Computed values

- triclinic bismuth orthoniobate, O vacancy: r2SCAN, against HSE06's band edges O vacancy's donor level below the conduction-band bottom 1.03 eV, defect's deepest level, from the nearer band edge 1.03 eV
- HgTeSe2 (space group C2/m): r2SCAN+rVV10 bulk modulus 34 GPa
- CaBiO3 (space group R3): DFT-r2SCAN electronic permittivity by r2SCAN 4.70
- MgCd3S4 (space group P-43m): DFT-r2SCAN formation energy -1.02 eV per atom
- ZnHg2Te3 (space group Cc): the study of doping limits (r2SCAN+rVV10, against HSE06's band edges) n-type doping limit below the conduction-band bottom -0.21 eV, p-type doping limit above the valence-band top -0.48 eV
- AlInP2 (space group P-4m2): derived from a search for surface states (r2SCAN) (remark: may differ on a face or cut of like energy) share of the crystal's semilocal gap that the face keeps 65 %
- ScBi3S6 (space group R-3): r2SCAN+rVV10 volume 26.1 Å³ per atom
- RhCaH2 (space group P4/mmm): DFT-r2SCAN density 5.26 g/cm³, energy above competing phases 10 meV/atom, cohesive energy 3.67 eV/atom, states at Fermi level 0.21 per eV per atom